{"formula": "Mg2Sn2As3P", "sg": "C2", "case": "temperature: 300", "xc": "Boltzmann equation in PET-MAD, on a structure that the potential relaxed and DFT didn't", "relative coherence contribution to the lattice thermal conductivity at room temperature (BTE, machine-learned potential) [%]": 0.00, "fraction of the scattering of heat-carrying phonons arising from four-phonon (4ph) processes at room temperature in a Boltzmann transport calculation with a machine learning interatomic potential (MLIP) [%]": 9.0, "cutoff MFP giving half of the total lattice thermal conductivity at room temperature by the BTE with a machine-learned force field [nm]": 189.5, "κ_lat (a axis, 300 K, MLIP-BTE) [W/(m·K)]": 13.36, "b-axis lattice thermal conductivity at room temperature (machine-learned interatomic potential, phonon BTE) [W/(m·K)]": 12.02, "lattice contribution to the c-axis thermal conductivity at room temperature from Boltzmann transport theory with a machine learning potential (MLP) [W/(m·K)]": 11.98}
{"formula": "Si2Te", "sg": "Cmcm", "xc": "r2SCAN+rVV10", "mean atomic volume [Å^3/atom]": 25.9}
{"formula": "SrCa2Si6", "sg": "C2/m", "xc": "DFT-r2SCAN", "mean atomic volume [Å^3/atom]": 22.1}
{"formula": "ScNb2C3", "sg": "P-3m1", "xc": "DFT-r2SCAN", "mean atomic volume [Å^3/atom]": 11.6}